DFT results

| compound | space group | method | ΔEf [eV atom⁻¹] |
|---|---|---|---|
| Zn3SSeTe | Imm2 | DFT (PBEsol) | -0.59 |